DFT results

Task: estimate the TASK result for O vacancy in the vicinity of the a-InGaZnO4/a-SiO2 interface (model no. 2) (interface 1, depth 5.2 Å into a-InGaZnO4, CN(Ga) = 1, CN(In) = 1, CN(Zn) = 2) (remark: one site in one model; shallow levels aren't counted; a nearby site is lower; a lower state of another sort isn't counted; a lower structure may be missing).
Answer: stable charge with the Fermi level at the VBM of amorphous InGaZnO4 2 e and stable charge with the Fermi level at the CBM of amorphous InGaZnO4 0.00 e

Task: estimate the TASK result for an O vacancy next to 2 substitutional N on 2 neighboring O sites, near the interface of amorphous Al2O3 on amorphous InGaZnO4 (depth in a-InGaZnO4 = 0.7 Å, relative to interface 2) (remark: one site in one model; shallow levels aren't counted; the defect moves or rebonds away from this site; includes a wider rearrangement of the stack).
Answer: stable charge with the Fermi level at the VBM of amorphous InGaZnO4 4 e and stable charge with the Fermi level at the CBM of amorphous InGaZnO4 -2 e